Computed values

| Crystal | Space group | System | Functional | Result |
|---|---|---|---|---|
| zincblende HgTe | - | (110) surface, 9.2 Å film | GGA-PBEsol | average nearest-neighbor distance 2.764 Å; separation of the film's two opposite outermost atomic planes 7.410 Å; shortest nearest-neighbor distance 2.756 Å |
| ordered Hf0.5Ti0.5N | P4/nmm | (100) surface, 6.3 Å film | GGA-PBE | average nearest-neighbor distance 2.076 Å; separation of the film's two opposite outermost atomic planes 4.627 Å; shortest nearest-neighbor distance 1.990 Å |
| Hf2TaS2Se4 | Cm | sheet, 1 layer | PBE+D3(BJ) | average nearest-neighbor distance 2.572 Å; thickness between the outermost atoms 3.287 Å; lattice parameter a 3.584 Å; b-axis length 18.64 Å |
| ZrTaSnS6 | Cm | sheet, 2 layers | PBE+D3(BJ) | average nearest-neighbor distance 2.502 Å; thickness between the outermost atoms 8.769 Å; mean interlayer distance 5.732 Å |
| MoSeTe | Pmn21 | sheet, 2 layers | PBE+D3(BJ) | average nearest-neighbor distance 2.605 Å; thickness between the outermost atoms 10.38 Å; mean interlayer distance 6.465 Å |
| C2 La1 | - | slab model of the (001) surface, about 13 Å thick, with B for the outermost C | GGA-PBEsol | average nearest-neighbor distance 1.759 Å; thickness between the outermost atoms 11.35 Å; substituent–host NN distance in the slab 1.402 Å |
| monoclinic Ga2O3 | - | (100) surface, 12.1 Å film | GGA-PBE | average nearest-neighbor distance 1.887 Å; separation of the film's two opposite outermost atomic planes 10.18 Å; shortest nearest-neighbor distance 1.850 Å |
| ilmenite-type MgSnO3 | R-3 | (11-20) surface, 5.3 Å film | GGA-PBEsol | average nearest-neighbor distance 2.002 Å; separation of the film's two opposite outermost atomic planes 4.387 Å; shortest nearest-neighbor distance 1.974 Å |
| Ag1 Cu1 In4 | I422 | (100) surface, 10.3 Å film | GGA-PBE | average nearest-neighbor distance 2.778 Å; separation of the film's two opposite outermost atomic planes 8.807 Å; shortest nearest-neighbor distance 2.736 Å |
| ordered Hf0.5Zr0.5O2 | I41/a | (110) surface, 5.4 Å film | r²SCAN | average nearest-neighbor distance 2.057 Å; separation of the film's two opposite outermost atomic planes 4.679 Å; shortest nearest-neighbor distance 1.956 Å |
| C2 Hf1 Nb1 | R-3m | (10-10) surface, 4.6 Å film | GGA-PBEsol | average nearest-neighbor distance 2.078 Å; separation of the film's two opposite outermost atomic planes 3.495 Å; shortest nearest-neighbor distance 1.988 Å |
| Ba2 Ir1 O4 | I4/mmm | (001) surface, 19.6 Å film | DFT-LDA | average nearest-neighbor distance 2.177 Å; separation of the film's two opposite outermost atomic planes 17.08 Å; shortest nearest-neighbor distance 1.973 Å |